{"compound": "Na4AuBr2Cl", "space_group": "P2/m", "method": "optB88-vdW", "ΔHf [eV per atom]": -1.47}
{"compound": "BaN6 (barium azide)", "space_group": "P2_1/m", "method": "r2SCAN+SOC", "ΔHf [eV per atom]": -0.24, "lab value": "formation enthalpy -22.3 kJ/mol (monoclinic, 298 K)"}
{"compound": "La3In2Ga", "space_group": "P-3m1", "system": "-0.75% strain applied along the [11-20] axis", "method": "mBEEF", "DOS within ~0.2 eV of EF [states/eV per atom]": 0.570}
{"compound": "Nb5Pt3", "space_group": "Cmmm", "method": "DFT-r2SCAN", "theoretical Eg [eV]": 0.00}